First-principles data

RPBE//r2SCAN+rVV10 run on Ir(111) with a terrace F coverage of 1.0 nm⁻², etch step *IrF2 + *F → IrF3(g) (the Ir is an adatom, and takes F from the terrace), 1.02 nm² cell (remark: not checked against measurements; a higher saddle may lie on the way; a structure isn't fully relaxed; the open-shell product is less sure; the saddle may be that of another motion) finished: effective barrier including desorption, defined as the largest rise from any state to a later state = 2.73 eV
r2SCAN+rVV10 run on amorphous HfO₂ film surface carrying 6.7 fluorine atoms per nm², etch step *HfF4 + *O + HF(g) + HF(g) → *HfF4-F + *O-H + HF(g) (HF splitting its H-F bond over HfF4 and O, with a second HF as the proton's relay), at a site where one Hf atom starts bonded to O at 1.96, O at 2.03, O at 2.03, F at 2.16, F at 2.18, F at 2.25, F at 2.43 Å, 1.19 nm² cell (remark: not checked against measurements; a barrierless path may exist; a higher saddle may lie on the way; one patch of a glass that a learned potential made; one site of one small amorphous model; other bonds change too; the saddle covers only a later part of the step; the saddle may be that of another motion; the surface is metastable, as it has a lower form) finished: effective barrier including desorption, defined as the largest rise from any state to a later state = 1.07 eV
r2SCAN+rVV10 run on Rh(111) with 1.0 F per nm² on its terrace, etch step *RhF2 + *F → RhF3(g) (the Rh is an adatom, and takes F from the terrace), 0.99 nm² cell (remark: not checked against measurements; a higher saddle may lie on the way; a structure isn't fully relaxed; r2SCAN+rVV10's magnetism here may be an artefact; the open-shell product is less sure) finished: effective barrier including desorption, defined as the largest rise from any state to a later state = 4.10 eV
RPBE on rescaled rev-vdW-DF2 geometries run on outward hopping of C atoms at the stepped (321) facet of Mo, 1.8 C atoms/nm², from its most stable site 2.15 to 4.3 Å deep to that up to 2.15 Å deep finished: Ea (overall, without ZPE) = 1.44 eV
ωB97M-V//r2SCAN+rVV10 with a CCSD(T) cluster correction run on Si(111), with one H on each top Si atom, etch step (*Si)3SiH + F2(g) → (*Si)3SiF + HF(g) (F2 replacing H), 1.15 nm² cell (remark: r2SCAN+rVV10 missed its lab check on barriers; a lower path may exist; no saddle was found) finished: effective barrier including desorption, defined as the largest rise from any state to a later state = 0.11 eV
r2SCAN+rVV10 on rescaled rev-vdW-DF2 geometries run on inward migration of atomic oxygen at the (0001) surface of ruthenium, 1.7 O atoms/nm², from its most stable site up to 2.15 Å deep to that 2.15 to 4.3 Å deep finished: Ea (overall, without ZPE) = 2.76 eV
rev-vdW-DF2//r2SCAN+rVV10 run on hydroxylated α-cristobalite SiO₂(101) (4.9 OH/nm², single silanols), etch step (*O)3SnF + HF(g) + H2O(g) → (*O)2SnF2···*OH + H2O(g) (HF adding across the Sn-O back bond, with H2O as the proton's relay; Sn in place of the reacting Si atom), 1.63 nm² cell (remark: r2SCAN+rVV10 missed its lab check on barriers; no saddle was found; the barrier from the intact adsorbed state is unknown) finished: overall reaction barrier, taken as the greatest climb from any state to a later one on the energy profile including desorption = 0.81 eV
RPBE//r2SCAN+rVV10 run on Re(0001) with a terrace Br coverage of 1.0 nm⁻², etch step *Re + *Br → ReBr(g) (the Re is an adatom, and takes Br from the terrace), 1.05 nm² cell (remark: not checked against measurements; the open-shell product is less sure) finished: effective barrier including desorption, defined as the largest rise from any state to a later state = 5.59 eV
RPBE on rescaled rev-vdW-DF2 geometries run on outward migration of boron at Pt(111), 2.1 B atoms/nm², from its most stable site up to 2.15 Å deep to that on the surface (remark: not checked against measurements) finished: Ea (overall, without ZPE) = 0.55 eV